Computed values

Calculations on a neutral Se vacancy (next to 4 Ni) in PdNi5Se8 (space group I-4m2) (28-atom cell, from the pure elements) with r²SCAN yield a formation energy of 1.78 eV. With GGA-PBEsol, we obtain for a neutral Rh-on-Pt antisite in ScRhPtZn (space group F-43m) (32-atom cell, from the pure elements) a formation energy of 0.12 eV.